DFT results

Formula	Case	Functional	Remark	Result
amorphous Ga-Zn oxide (Ga:Zn = 1:5)	Zn atom (bonded to 4 O at 1.95 to 2.06 Å), defect-free, quenched sample 1	r2SCAN with semicore states	such values missed their lab check; a learned potential made the glass	electric quadrupole interaction constant C_Q(⁶⁷Zn) 16.7 MHz
polar orthorhombic (Pca21) ZrO2 with Ga on 3.12% of the cation sites and Ta on 3.12% of the cation sites	stress-free, one quasi-random Zr30GaTaO64 cell, uniform polarization reversal with oxygen crossing the cation planes, through Pbcm	HSE06 on r2SCAN+rVV10 geometries	not checked against measurements	activation barrier for ferroelectric switching 161.9 meV per formula unit
adlayer of EtCp on Ni(111)	slab cell with a surface area of 1.32 nm²	optB88-vdW//rev-vdW-DF2	not checked against measurements	average formation energy per adsorbate with respect to CH$_4$ and H$_2$ gases, 0.8 adsorbates/nm² 5.23 eV; average formation energy per adsorbate with respect to CH$_4$ and H$_2$ gases, 1.5 adsorbates/nm² 5.29 eV; average formation energy per adsorbate with respect to CH$_4$ and H$_2$ gases, 2.3 adsorbates/nm² 5.34 eV; average formation energy per adsorbate with respect to CH$_4$ and H$_2$ gases, 3.0 adsorbates/nm² 5.56 eV
bare (110) face of RuAl	F atom (bonded to W, and to Al of the surface; F-W 2.05 Å, F-surface Al 1.89 Å; one of 2 alike) of intact adsorbed WF6, surface coverage 1.00 nm⁻²	RPBE ΔSCF on r2SCAN+rVV10 geometries	not checked against measurements; partly dissociated, with a bond stretched by over 18%; at best metastable, as a reacted form is lower	F 1s core-level shift (CLS) from F bound to W in gas-phase WF$_6$ after conversion to the vacuum scale by adding the adsorbate-free surface's work function -3.56 eV